Computed values

At the LDA on r²SCAN+rVV10 geometries level, a vacuum-separated HfO2 (111) slab containing 6 cation planes and constructed from the non-centrosymmetric orthorhombic structure (space group Pca2_1) (polar axis c, with 1 × (OH⁻ added on the positive face and H⁺ added on the negative face), doped with 1 Si for Hf per 45 Å² cell, dopants in the outermost cation layer at the polarization's positive face) (remark: not checked against measurements; sensitive to the arrangement of H) shows a dopant-induced shift in the vacuum-level step ΔE_vac (P+ surface minus P− surface) of -0.28 eV.
At the r²SCAN on r²SCAN+rVV10 geometries level, a free-standing (111) film of 6 cation layers cut from polar orthorhombic (Pca21) Hf0.5Zr0.5O2 (polar axis c, Hf and Zr in alternate planes, 1×2 cell, with 2 × (OH⁻ added on the positive face and H⁺ added on the negative face), doped with 2 La for Hf and 1 O vacancy per 91 Å² cell, dopants in the middle layers) (remark: not checked against measurements; sensitive to the arrangement of H; its sign can depend on which middle layer the dopants took) shows a dopant-induced shift in the vacuum-level step ΔE_vac (P+ surface minus P− surface) of 0.00 eV.
At the LDA on r²SCAN+rVV10 geometries level, a vacuum-separated ZrO2 (111) slab containing 6 cation planes and constructed from the non-centrosymmetric orthorhombic structure (space group Pca2_1) (polar axis ∥ c, per 1×2 cell (92 Å²): 2 adsorbed OH⁻ (+P face), 2 adsorbed H⁺ (−P face), 1 Si_Zr (outermost cation layer, −P face)) (remark: not checked against measurements; sensitive to the arrangement of H) shows a dopant-induced shift in the vacuum-level step ΔE_vac (P+ surface minus P− surface) of -0.26 eV.
According to r²SCAN on r²SCAN+rVV10 geometries, a vacuum-separated ZrO2 (001) slab containing 6 cation planes and constructed from the non-centrosymmetric orthorhombic structure (space group Pca2_1) (polar axis c, 1×2 cell, 2 OH⁻ on the positive face and 2 H⁺ on the negative face, doped with 1 Ce for Zr per 53 Å² cell, dopants in the middle layers) (remark: not checked against measurements; sensitive to the arrangement of H; its sign can depend on which middle layer the dopants took) has a dopant-induced shift in the vacuum-level step ΔE_vac (P+ surface minus P− surface) of 0.22 eV.